Calculated properties

| Compound | Space group | Case | Theory | Remark | Result |
|---|---|---|---|---|---|
| ZnInGaO4 | #160 | Br substituting for O, ordered crystal model, O site in a 1 Ga/3 Zn coordination shell, defect charge q = +1, N_def = 1×10^20 cm^-3, phonon-electron scattering omitted | PBEsol (partly with r2SCAN force constants) + T-matrix and Boltzmann transport | the same calculation in r2SCAN missed its lab check on dopants that give free carriers; the defect's scattering is probably a little low; the real, disordered material conducts heat much less well | average rate of phonon scattering by defects at 0.5 THz from bond-stiffness changes alone 0.0072 ns⁻¹; average rate of phonon scattering by defects at 1 THz from bond-stiffness changes alone 0.17 ns⁻¹; average rate of phonon scattering by defects at 1.5 THz from bond-stiffness changes alone 1.8 ns⁻¹; average rate of phonon scattering by defects at 2 THz from bond-stiffness changes alone 36 ns⁻¹; average rate of phonon scattering by defects at 3 THz from bond-stiffness changes alone 64 ns⁻¹; average rate of phonon scattering by defects at 4 THz from bond-stiffness changes alone 58 ns⁻¹ |
| the aqueous cleavage of the Sn-O bond of Sn(OH)3-OIn(OH)2(H2O) (a cluster model of an oxide of In, Ga, Zn or Sn, such as IGZO or ITO) by HCl | - | 3 further explicit waters, etchant at 1 mol/L, its parts already together, a path on which the metal first binds the new group | PBE0-D3(BJ)/SMD//B3LYP-D4 | this method missed its lab check; the metal has fewer neighbors than in many solids, so may react far more easily than its film; the metal may hold too few waters; ωB97M-V's barriers on metals are below measured ones; forms with a further bridge, which can be much lower, were left out | largest free energy barrier at 25 °C measured from the reactants or any preceding minimum 45.6 kJ mol⁻¹; common logarithm of the transition-state theory (TST) rate per bond per second with 1 molar pre-associated etchant at 25 °C 4.8 |
| hafnon (HfSiO4) | - | Si-Al pair (Si_{Hf}–Al_{Si}), charge 0, spin 1/2, about C1 symmetry, nucleus: Si with 4 O at 1.57 to 1.64 Å, 2.77 Å from the atom with the most spin | PBEsol on HSE06 geometries | a lower, rearranged state exists; the isotropic part lacks core polarization | Fermi-contact hyperfine coupling a for silicon-29 14.6 MHz; ²⁹Si anisotropic hyperfine parameter b (with A∥ = a + 2b) 0.69 MHz |
| Ru2Al3 | #139 | W dissolved, rich limits from the elemental reference phases or the onset of spontaneous vacancy formation, neglecting secondary compound phases | r²SCAN | this method missed its lab check | equilibrium activation energy for diffusion by the Al vacancy mechanism, relative to its most stable site (Ru-rich limit) 3.50 eV; equilibrium E_a for Al-vacancy-assisted diffusion from the ground-state site, Al-rich 5.10 eV |
| α-Ge | - | I substitutional, q = +1 | PBEsol (partly with r2SCAN force constants) + T-matrix | not checked against measurements; rough, as its electronic state depends on the k-points; the host's gap nearly or wholly closes in this functional; the force constants are rough | lowest resonant phonon-scattering frequency, sharp or broad, from the scattering phase shifts 1.3 THz |
| wurtzite AlN | - | Ti-C pair (Ti_{Al}–C_{N}), charge 0, C3v symmetry, atom: the defect's C, with 1 Ti and 3 Al as neighbours | HSE06 at r2SCAN's lattice | - | highest single-atom vibrational wavenumber with all other atoms frozen 774 1/cm |
| F-terminated α-Al2O3(0001) (10.2 F/nm²) | - | ligand transfer F* + SiCl(CH3)3 → Cl* + SiF(CH3)3, which hands Cl to a top Al atom (originally bonded to 2 O and 2 F), simulation cell with a 1.37 nm² cross-section parallel to the surface | r2SCAN+rVV10 | not checked against measurements; the starting site has a lower form | ΔE_ads before reaction (negative if bound) -0.85 eV; energy of reaction between the separated reactants and the separated products -0.19 eV; reaction energy to the adsorbed products, referenced to the separated reactants, excluding desorption -1.10 eV; reaction energy of the product desorption step 0.90 eV |
| TiSi | Pnma | free-standing 1.06 nm diameter [001] nanowire, 30 atoms per repeat, as Ti15Si15, 300 K, current along the wire | RPBE on rescaled r2SCAN geometries | not checked against measurements | ballistic quantum conductance at ΔE_F = -0.2 eV 2.88 G₀; ballistic quantum conductance at ΔE_F = -0.1 eV 3.94 G₀; ballistic quantum conductance at ΔE_F = +0.1 eV 2.75 G₀; ballistic quantum conductance at ΔE_F = +0.2 eV 2.76 G₀ |
| SiO2 on Si0.5Ge0.5(001) strained to Si | - | Si dangling bond (backed by two Si and one Ge, a centre of the Pb family) near the interface, 0.9 Å into the Si0.5Ge0.5 from interface 1, total charge 0, reaction: Si• + HCl → Si-Cl + H | HISS | one path at one site in one model; not checked against measurements | ΔE_rxn (separated reactants → separated products) 0.63 eV |
| aminated monoclinic HfO2(001), with 3.8 bridging NH2 and 3.8 bridging OH per nm² | - | surface Hf atom (bonded to 5 O, and to O of the adsorbate; 1.4 Å below the adsorbate-free surface's top heavy atom) beside reacted W(CO)6 (turned into C6H2NO6W (with NH2 from the slab, on Hf)), coverage 0.95 per nm² | HSE06 ΔSCF on r2SCAN+rVV10 geometries | its lab check passed, but had no case like this; the surface is metastable, as it has a lower form; other products may be lower; less sure for a transition metal in a compound | ΔE_B(Hf 4f7/2) relative to the substrate line -0.04 eV |
| Al replacing Ta in the TaN(001) / a-SiO2 / TaN(001) stack with 4.0 O atoms per nm² in excess | - | 2.1 Å from the outermost atomic plane of the electrode at interface 1, coordinated by 5 N and 1 O, 8.0×10¹³ cm⁻² | LAK | one site in one model; the defect moves or rebonds away from this site; includes another atom's leaving its site; another form of the defect shifts it differently; only its sign was checked against measurements | electron injection barrier shift (positive = EWF increase) -1.30 eV |
| x = 1.75 composition of a-SiOₓ modeled by Si40O70 | - | reaction Si-Si + HCl → Si-Cl + H-Si of one molecule with one Si-Si bond, at one 2.3 Å bond picked for a low product, with the attacked Si bonded to 3 O and 1 Si, and the leaving Si to 3 O and 1 Si at angles of 110°, 110° and 111° to the bond, with the molecule beside it, before it reacts | r2SCAN+rVV10 | the glass is a bond-switching model | distance d between the Si at the site of attack and the leaving Si 2.29 angstrom; Si–Cl_mol distance at the attacked Si 4.49 angstrom; Cl(molecule)–H(transferred) distance 1.29 angstrom; separation between the departing silicon and the hydrogen being transferred 3.24 angstrom |
| rock-salt MgO | - | Co substituting for Mg, net magnetization 1 μB (q = +2), 0 μB (q = +1) | DD-r2SCAN | the spin is unsure; a lower electronic state was found | (2+/+) level relative to the valence band maximum 1.17 eV; (2+/+) level's depth below the conduction band minimum 7.46 eV |
| the reaction IrCp(CO)2* → Ir(CO)2* + (Cp)* on Ir(111) precovered with 3.7 NH per nm² | - | 1.61 nm² cell | harmonic transition-state theory on rev-vdW-DF2 | this method missed its lab check on clean surfaces' barriers; the layer has a lower arrangement that the search missed; the search may have missed a lower arrangement of the layer; may be too fast, as any rise to the separated fragments isn't counted | log10 of the reactive sticking probability at 300 °C, assuming no blocking by the layer 0.0 |
| zinc-blende AlAs | #216 | interstitial H atom, net magnetization 1 μB (q = 0), 0 μB (q = -1) | HSE | one charge is never the lowest (negative U); from an extrapolated curve; such values missed their lab check | E(q = 0, R_eq of q = -1) − E(q = 0, R_eq of q = 0) 0.61 eV; electron–phonon coupling strength (Huang–Rhys factor) in charge state 0, from the geometry of charge state -1 29 |
| Si | #227 | Re substituting for Si at the 90° Shockley partial, Burgers vector 1/6⟨112⟩, line along ⟨110⟩, glide plane (111), core structure: glide set, with the single-period reconstruction, one defect per 15.4 Å of line | HSE06 on r2SCAN geometries | the same calculation in r2SCAN missed its lab check | E_b to the dislocation (E_b > 0 attractive), E_F − E_VBM = 0.1 eV 1.32 eV; E_b to the dislocation (E_b > 0 attractive), E_F − E_VBM = 0.98 eV 1.33 eV |